Computed values

r2SCAN+rVV10 predicts that Cs2OsCl6 (I4/mmm) has a principal component of the electric field gradient at the osmium site of 38.6 ×10²¹ V/m² and an EFG asymmetry (Os) of 0.09.
r2SCAN + spin-orbit coupling gives rhombohedral Sc₂Fe₃Co (R-3m, no. 166) an orbital moment of Sc for c-axis magnetisation of -0.007 μ_B, an orbital moment of Fe for c-axis magnetisation of 0.046 μ_B, an orbital moment of Co for c-axis magnetisation of 0.059 μ_B and an orbital magnetic moment of iron with spins along the a axis of 0.043 μ_B.